{"compound": "Rb3CoH6", "space_group": "Fm-3m", "system": "+1.2% biaxial strain in the (111) plane", "method": "B1WC", "computed band gap [eV]": 3.85}
{"compound": "C6Br4O6Ru2", "space_group": "C2/m", "method": "rVV10", "remark": "doubtful", "hole conductivity effective mass (directional harmonic mean) [m_0]": 5.435}
{"compound": "Sn2Cd2MgS5", "space_group": "R-3m", "method": "hybrid DFT (HSE06)", "computed lowest direct bandgap [eV]": 1.072, "hole conductivity effective mass (directional harmonic mean) [m_0]": 0.457}
{"compound": "GaAlIn2Ni12", "space_group": "I4/mmm", "method": "DFT (PBEsol)", "computed band gap [eV]": 0.00}